Simulation summary

gamma-InSe, -1.2% (101̄0) biaxial strain by r²SCAN+D3(BJ) -> volume 29.0 Å³ per atom
tongbaite (Cr₃C₂), 1.5 GPa by r2SCAN -> longest distance from Cr to its first shell of neighbours 2.103 Å, change in volume -0.453 %
Ba2 Ca1 O9 Sc1 Ti2 (space group P3̄m1) by HSEsol -> density of states within about 0.4 eV of the Fermi level 0.371 states/eV per atom
Co4 Ir4 Rh1 Ti3 (space group P2/m) by PBEsol -> theoretical band gap 0.00 eV